Simulation summary

Q: What does r2SCAN give for Y2Ni3Sn5 (Cmc21)?
A: The avg. Bader charge (Y) is 1.61 e, the avg. Bader charge (Ni) is -0.70 e and the avg. Bader charge (Sn) is -0.22 e.

Task: estimate the r2SCAN result for cubic Ca<sub>8</sub>PN<sub>4</sub> (F-43m) (remark: metallic, and in good metals electrons carry most of the heat).
Answer: B/G ratio 4.44, longitudinal speed of sound 5.43 km/s, v<sub>t</sub> 2.26 km/s, average sound velocity 2.55 km/s, θ<sub>D</sub> 269 K and κ<sub>min</sub> 0.69 W m⁻¹ K⁻¹

Q: What does r2SCAN+rVV10 give for orthorhombic Ba<sub>6</sub>PS<sub>4</sub> (Cmcm)?
A: The plasma frequency ω<sub>p</sub> is 0.67 eV, the √⟨v_F²⟩ is 1.90 ×10⁵ m/s, the ρ<sub>0</sub> × λ is 236 ×10⁻¹⁶ Ω m², the minimum plasma frequency is 0.57 eV, the max. plasma freq. is 0.76 eV and the ρ × λ (best axis) is 179 ×10⁻¹⁶ Ω m².

Task: estimate the r2SCAN+rVV10 result for monoclinic KNaWS<sub>4</sub> (P2<sub>1</sub>/m).
Answer: mean atomic volume 26.3 Å³/atom

Task: estimate the r2SCAN+rVV10 result for monoclinic C<sub>15</sub>H<sub>10</sub>F<sub>3</sub>NO<sub>2</sub> (P2<sub>1</sub>).
Answer: avg. Bader charge (C) 0.26 e, avg. Bader charge (H) 0.08 e, avg. Bader charge (O) -0.96 e, avg. Bader charge (N) -0.76 e and avg. Bader charge (F) -0.67 e

Q: What does r2SCAN give for La2PdSi2 (C2/m)?
A: The n(La 5d) per atom summed over filled states is 2.1, the centroid of the occupied La 5d PDOS (E<sub>F</sub> = 0) is -2.31 eV, the n(La 4f) per atom summed over filled states is 0.2, the centroid of the occupied La 4f PDOS (E<sub>F</sub> = 0) is -1.74 eV, the n(Pd 4d) per atom summed over filled states is 9.2 and the centroid of the occupied Pd 4d PDOS (E<sub>F</sub> = 0) is -3.58 eV.

Q: What does r2SCAN give for monoclinic Y<sub>3</sub>FeSi<sub>3</sub> (C2/m)?
A: The plasma frequency ω<sub>p</sub> is 1.19 eV, the √⟨v_F²⟩ is 1.49 ×10⁵ m/s, the ρ<sub>0</sub> × λ is 57.1 ×10⁻¹⁶ Ω m², the minimum plasma frequency is 0.99 eV, the max. plasma freq. is 1.37 eV and the ρ × λ (best axis) is 44.6 ×10⁻¹⁶ Ω m².

Q: What does r2SCAN+rVV10 give for orthorhombic AgSbSBr<sub>2</sub> (Cmcm)?
A: The n(Ag 4d) per atom summed over filled states is 9.9, the band center ε_4d − E<sub>VBM</sub> of occupied Ag states is -3.16 eV, the n(Sb 5s) per atom summed over filled states is 1.9, the band center ε_5s − E<sub>VBM</sub> of occupied Sb states is -8.84 eV, the n(Sb 5p) per atom summed over filled states is 2.3 and the n(S 3p) per atom summed over filled states is 4.6.